Simulation summary

Crystal & Symmetry & Case & Functional & Ionization potential [eV] \\
\hline
MgB2S4 & I4/m & (100) surface, 13.5 Å film & PBEsol+D3(BJ) & 6.10 \\
RbLaSe2 & R-3m & (11-20) surface, 17.6 Å film & HSEsol & 4.81 \\
In3Ga2P4Sb(11-20) & R3m & 4.1 Å thick film & N12-SX & 5.65 \\
PbSnO3 (lead metastannate) & C2/m & (1 0 0) surface, 12.6 Å thick film & vdW-DF2 & 6.94 \\
Cu2HfSe3 & P21/m & sheet, 1 layer & r2SCAN+D3(BJ) & 4.93 \\
Lu2TlF7 (lutetium thallium fluoride) & Cmmm & (1 0 0) surface, 6.9 Å thick film & r2SCAN meta-GGA & 8.12 \\
V2SiN2S2(11-20) & P-6m2 & 7.5 Å thick film & DFT-LDA & 5.65 \\
MgCd2SSe2(0 0 1) & Immm & 11.7 Å thick film & HSEsol & 5.94 \\
Hf5S6Se4 & C2/m & sheet, number of layers: 2 & r2SCAN+D3(BJ) & 6.23 \\
InSiS3 & - & sheet & PBEsol+D3 & 5.74 \\
V6WO12 (vanadium tungsten oxide) & R-3 & (11-20) surface, 8.9 Å thick film & r2SCAN+rVV10 & 3.75 \\
Cs2PbCl2Br2 & I4/mmm & (100) surface, 5.6 Å film & HSE06 hybrid DFT & 6.09 \\
Ba2Cu2O3 (barium copper oxide) & C2/m & (1 0 0) surface, 19.4 Å thick film & GGA-PBEsol & 3.45 \\
Y2PbTe4 (yttrium lead telluride) & C2/m & (0 0 1) surface, 20.4 Å thick film & DFT-LDA & 5.57 \\
Cs2PdSb2 (cesium palladium antimonide) & Cmcm & (0 1 0) surface, 15.1 Å thick film & HSE06 hybrid DFT & 2.56 \\
chalcopyrite zinc germanium dinitride(1 1 0) & - & 8.0 Å thick film & GGA-PBEsol & 5.85 \\